Computed values

1. 4H-SiC (P6_3mc), Al-Ge pair (Al_{Si}–Ge_{Si}), 4H polytype, charge 0, spin 1/2, on the hexagonal site of Si and the hexagonal site of Si, about C1 symmetry, nucleus: Si with 4 C at 1.87 to 1.90 Å, 1.87 Å from the atom with the most spin: HSE06 (remark: probably depends on the cell's size; rough, as it's sensitive to the k-mesh; the isotropic part lacks core polarization) isotropic ²⁹Si hyperfine coupling a 20.2 MHz, axial ²⁹Si hyperfine coupling b (A∥ = a + 2b) -2.99 MHz